Computed values

- α-AlF3(01-12) with one extra AlF3 formula unit, reaction Al(NH3)* + 3 F* → AlF3(NH3)(g) at the added Al atom (originally bonded to 5 F), 1.92 nm² cell: RPBE//r²SCAN+rVV10 (remark: not checked against measurements; a state may be metastable) etch product desorption energy 1.10 eV
- amorphous Al2O3 with 7.2 F/nm², reaction Al(OCH3)3* → Al vacancy + Al(OCH3)3(g) at a top Al atom (originally bonded to 2 O and 2 F), 1.11 nm² cell: ωB97M-V//r²SCAN+rVV10 (remark: not checked against measurements; a state may be metastable; one patch of a glass that a learned potential made; the surface is metastable, as it has a lower form) etch product desorption energy 3.28 eV
- NiO (100) surface, no adsorbates, reaction Ni(CH3COO)2* + 2 H* (on O) → Ni vacancy holding 2 H + Ni(CH3COO)2(g) at a top Ni atom (originally bonded to 5 O), 1.38 nm² cell: RPBE//r²SCAN+rVV10 (remark: not checked against measurements; a structure isn't fully relaxed; another spin state is close in energy) etch product desorption energy 0.56 eV
- (10-14) surface of NiCl2, reaction Ni(CNCH3)2* + 2 Cl* → Ni vacancy + NiCl2(CNCH3)2(g) at a top Ni atom (originally bonded to 5 Cl), 1.44 nm² cell: RPBE//r²SCAN+rVV10 (remark: not checked against measurements; another spin state is close in energy) etch product desorption energy -0.25 eV
- amorphous-state HfF4, reaction HfCl2* + 2 F* → Hf vacancy + HfF2Cl2(g) at a top Hf atom (originally bonded to 6 F), 1.39 nm² cell: rev-vdW-DF2//r²SCAN+rVV10 (remark: not checked against measurements; one site of one small amorphous model) etch product desorption energy 2.17 eV
- δ-ZnCl2 cut to expose its (100) plane, reaction Zn(N2H4)2* + 2 Cl* → Zn vacancy + ZnCl2(N2H4)2(g) at a top Zn atom (originally bonded to 4 Cl), 1.82 nm² cell: rev-vdW-DF2//r²SCAN+rVV10 (remark: not checked against measurements) etch product desorption energy 2.52 eV
- amorphous AlOF, reaction AlBr3* → Al vacancy + AlBr3(g) at a top Al atom (originally bonded to 4 F and 2 O), in a rebuilt form of the surface, 1.39 nm² cell: RPBE//r²SCAN+rVV10 (remark: not checked against measurements; a state may be metastable; one site of one small amorphous model) etch product desorption energy 1.16 eV
- chlorinated m-HfO2(-111) with 9.2 Cl/nm², reaction Hf(N2H4)2* + 4 Cl* → Hf vacancy + HfCl4(N2H4)2(g) at a top Hf atom (originally bonded to 4 O and 3 Cl), 1.31 nm² cell: HSE06-D3(BJ)//r²SCAN+rVV10 (remark: not checked against measurements; includes the strain of a crowded layer; may include a rearrangement of the surface) etch product desorption energy 2.48 eV
- F-terminated m-ZrO2(-111) (18.0 F nm⁻²), reaction Zr(CH3)3* + F* → Zr vacancy + ZrF(CH3)3(g) at a top Zr atom (originally bonded to already come out onto the surface, 6.4 Å from its site, and has 6 F), in a rebuilt form of the surface, 1.33 nm² cell: ωB97M-V//r²SCAN+rVV10 (remark: not checked against measurements; the surface has many rebuilt forms, and lower ones may exist; the surface is metastable, as it has a lower form) etch product desorption energy 2.13 eV
- ZnF2(110), reaction Zn(PMe3)* + 2 F* → Zn vacancy + ZnF2(PMe3)(g) at a top Zn atom (originally bonded to 5 F), 1.65 nm² cell: RPBE//r²SCAN+rVV10 (remark: not checked against measurements) etch product desorption energy 1.90 eV
- β-ZrF4 (100) surface, reaction Zr(OCH3)3* + F* → Zr vacancy + ZrF(OCH3)3(g) at a top Zr atom (originally bonded to 6 F), 1.54 nm² cell: RPBE//r²SCAN+rVV10 (remark: not checked against measurements; a state may be metastable) etch product desorption energy 0.49 eV
- F-covered bixbyite In2O3(111) with 3.4 F atoms per nm², reaction In(NH3)* + 3 F* → In vacancy + InF3(NH3)(g) at a top In atom (originally bonded to 3 O and 3 F), 1.78 nm² cell: rev-vdW-DF2//r²SCAN+rVV10 (remark: not checked against measurements; a state may be metastable) etch product desorption energy 4.85 eV
- fluorinated wurtzite ZnO (10-10) surface with an F coverage of 11.9 nm⁻², reaction Zn(OiPr)2* → Zn vacancy + Zn(OiPr)2(g) at a top Zn atom (originally bonded to 4 F and 1 O), 1.34 nm² cell: HSE06-D3(BJ)//r²SCAN+rVV10 (remark: not checked against measurements; the surface is metastable, as it has a lower form) etch product desorption energy 3.54 eV
- (001) surface of CuCl2, reaction Cu(NMe3)2* + 2 Cl* → Cu vacancy + CuCl2(NMe3)2(g) at a top Cu atom (originally bonded to 4 Cl), 1.67 nm² cell: RPBE//r²SCAN+rVV10 (remark: not checked against measurements; a lower magnetic state may exist; a state may be metastable; its electronic state is in doubt) etch product desorption energy -0.53 eV
- fluorinated β-Ga2O3(010), with 11.6 F per nm², reaction GaI* + 2 F* → Ga vacancy + GaF2I(g) at a top Ga atom (originally bonded to 3 F and 2 O), 1.37 nm² cell: r²SCAN+rVV10 (remark: not checked against measurements; the surface is metastable, as it has a lower form) etch product desorption energy 5.06 eV
- (10-14) surface of MgCl2, reaction Mg(THF)2* + 2 Cl* → Mg vacancy + MgCl2(THF)2(g) at a top Mg atom (originally bonded to 5 Cl), 1.56 nm² cell: ωB97M-V//r²SCAN+rVV10 (remark: not checked against measurements; a state may be metastable) etch product desorption energy 2.64 eV
- β-ZrF4(-111), reaction Zr(CH3)* + 3 F* → Zr vacancy + ZrF3(CH3)(g) at a top Zr atom (originally bonded to 6 F), 1.80 nm² cell: ωB97M-V//r²SCAN+rVV10 (remark: not checked against measurements) etch product desorption energy 2.63 eV
- SnF4(001), reaction Sn(CH3)* + 3 F* → Sn vacancy + SnF3(CH3)(g) at a top Sn atom (originally bonded to 6 F), 1.65 nm² cell: ωB97M-V//r²SCAN+rVV10 (remark: not checked against measurements) etch product desorption energy 4.47 eV
- (0001) surface of LaF3, reaction LaI* + 2 F* → La vacancy + LaF2I(g) at a top La atom (originally bonded to 9 F), 1.33 nm² cell: r²SCAN+rVV10 (remark: not checked against measurements) etch product desorption energy 6.43 eV
- (10-14) surface of CoCl2, reaction Co(CO)* + 2 Cl* → Co vacancy + CoCl2(CO)(g) at a top Co atom (originally bonded to 5 Cl), 1.49 nm² cell: rev-vdW-DF2//r²SCAN+rVV10 (remark: not checked against measurements; another spin state is close in energy) etch product desorption energy 1.61 eV
- Rh(111) slab with an adatom, reaction RhCl2(PMe3)2* → RhCl2(PMe3)2(g) at the added Rh atom (originally bonded to 3 Rh), 1.55 nm² cell: r²SCAN+rVV10 (remark: not checked against measurements; a state may be metastable; its electronic state is in doubt; r2SCAN+rVV10's magnetism here may be an artefact) etch product desorption energy 4.18 eV
- Co(0001) slab with an adatom, reaction Co(HCOO)* → Co(HCOO)(g) at the added Co atom (originally bonded to 3 Co), 1.31 nm² cell: rev-vdW-DF2//r²SCAN+rVV10 (remark: not checked against measurements; a state may be metastable) etch product desorption energy 4.12 eV
- hexacoordinate site on the (100) face of ScF3, reaction ScCl2* + F* → Sc vacancy + ScFCl2(g) at a top Sc atom (originally bonded to 6 F), 1.62 nm² cell: ωB97M-V//r²SCAN+rVV10 (remark: not checked against measurements; includes a rearrangement of the surface; the vacancy's form may be peculiar to r2SCAN+rVV10) etch product desorption energy 4.82 eV
- (10-10) surface of LaCl3, reaction LaH3* → La vacancy + LaH3(g) at a top La atom (originally bonded to 8 Cl), 1.96 nm² cell: rev-vdW-DF2//r²SCAN+rVV10 (remark: not checked against measurements) etch product desorption energy 5.22 eV
- fluorinated anatase TiO2(101) carrying 10.3 F/nm², reaction Ti(acac)2* + 2 F* → Ti vacancy + TiF2(acac)2(g) at a top Ti atom (originally bonded to 4 O and 2 F), 1.16 nm² cell: rev-vdW-DF2//r²SCAN+rVV10 (remark: not checked against measurements; crowded by its periodic images) etch product desorption energy 2.74 eV